DFT results

RuMo₂V₃ in Cmmm, no. 65 by r²SCAN => ρ 8.83 g/cm^3, energy relative to competing phases 3 meV atom⁻¹, cohesive energy 5.50 eV per atom, density of states at the Fermi level 0.55 per eV per atom
PtFeCa₂O₆ in P2₁/c, no. 14 by r²SCAN+U => ρ 6.23 g/cm^3, energy relative to competing phases 21 meV atom⁻¹, density of states at the Fermi level 0.50 per eV per atom
Ho₂O₂S in P3̄m1, no. 164 by r²SCAN => ρ 8.13 g/cm^3, energy relative to competing phases -109 meV atom⁻¹; vs experimental value: density = 8.02 g/cm³ (X-ray)
In2TeSe2 in I41md by r²SCAN+rVV10 => ρ 5.05 g/cm^3, energy relative to competing phases 9 meV atom⁻¹, cohesive energy 3.22 eV per atom
beta1-AlCu₃ by r²SCAN => ρ 7.48 g/cm^3, energy relative to competing phases 17 meV atom⁻¹, cohesive energy 4.00 eV per atom, density of states at the Fermi level 0.26 per eV per atom
Ca3Au in Pnma by r²SCAN+rVV10 => ρ 4.06 g/cm^3, energy relative to competing phases 2 meV atom⁻¹, cohesive energy 3.09 eV per atom, density of states at the Fermi level 0.88 per eV per atom
Fe₅P₄O₁₆ in P1̄, no. 2 by r²SCAN+U => ρ 3.81 g/cm^3, energy relative to competing phases 44 meV atom⁻¹
MnZn₃S₄ in P3m1, no. 156 by r²SCAN => ρ 3.93 g/cm^3, energy relative to competing phases 10 meV atom⁻¹, cohesive energy 3.44 eV per atom
In₂ZnAg₆ in Cmcm, no. 63 by r²SCAN => ρ 9.64 g/cm^3, energy relative to competing phases 19 meV atom⁻¹, cohesive energy 2.64 eV per atom, density of states at the Fermi level 0.29 per eV per atom
Al₄CdAs₄Se in R3m, no. 160 by r²SCAN+rVV10 => ρ 4.21 g/cm^3, energy relative to competing phases 9 meV atom⁻¹, cohesive energy 3.75 eV per atom
Li2HfN2 in P-3m1 by r²SCAN => ρ 7.40 g/cm^3, energy relative to competing phases -111 meV atom⁻¹, cohesive energy 5.20 eV per atom
Zn₆MgSc₅ in Immm, no. 71 by r²SCAN => ρ 4.87 g/cm^3, energy relative to competing phases 12 meV atom⁻¹, cohesive energy 2.93 eV per atom, density of states at the Fermi level 0.59 per eV per atom
Hf₂Te₃ in R3̄, no. 148 by r²SCAN+rVV10 => ρ 8.91 g/cm^3, energy relative to competing phases 11 meV atom⁻¹, cohesive energy 5.08 eV per atom, density of states at the Fermi level 0.37 per eV per atom
La2CuAu2 in Immm by r²SCAN => ρ 9.99 g/cm^3, energy relative to competing phases 113 meV atom⁻¹, cohesive energy 4.33 eV per atom, density of states at the Fermi level 0.75 per eV per atom
TiRb₂O₃ in Cmce, no. 64 by r²SCAN => ρ 3.71 g/cm^3, energy relative to competing phases 6 meV atom⁻¹, cohesive energy 5.07 eV per atom
BiCa₃O in Pm3̄m, no. 221 by r²SCAN+rVV10 => ρ 5.11 g/cm^3, energy relative to competing phases 143 meV atom⁻¹, cohesive energy 4.15 eV per atom, density of states at the Fermi level 0.54 per eV per atom
Fe₃MnTi₂ in P6₃/mmc, no. 194 by r²SCAN => ρ 6.51 g/cm^3, energy relative to competing phases 11 meV atom⁻¹, cohesive energy 4.61 eV per atom, density of states at the Fermi level 0.47 per eV per atom
NiKIO₆ in P312, no. 149 by r²SCAN+U => ρ 4.12 g/cm^3, energy relative to competing phases 13 meV atom⁻¹
RbBS2 in R-3c by r²SCAN => ρ 2.42 g/cm^3, energy relative to competing phases -44 meV atom⁻¹, cohesive energy 4.22 eV per atom
GaY₂P in Cmcm, no. 63 by r²SCAN => ρ 4.90 g/cm^3, energy relative to competing phases 12 meV atom⁻¹, cohesive energy 4.92 eV per atom, density of states at the Fermi level 0.41 per eV per atom
InGeCl₃ in R3c, no. 161 by r²SCAN => ρ 3.14 g/cm^3, energy relative to competing phases 189 meV atom⁻¹, cohesive energy 2.97 eV per atom
monoclinic BiBaO₃ in C2/m, no. 12 by r²SCAN => ρ 7.90 g/cm^3, energy relative to competing phases -21 meV atom⁻¹, cohesive energy 4.56 eV per atom; vs experimental value: BiBaO3 (orthorhombic): density = 7.88 g/cm³
Fe₂P₃O₁₀ in P2₁/m, no. 11 by r²SCAN+U => ρ 3.47 g/cm^3, energy relative to competing phases 8 meV atom⁻¹
AuGeTe in Pca2₁, no. 29 by r²SCAN+rVV10 => ρ 9.49 g/cm^3, energy relative to competing phases 24 meV atom⁻¹, cohesive energy 3.49 eV per atom, density of states at the Fermi level 0.47 per eV per atom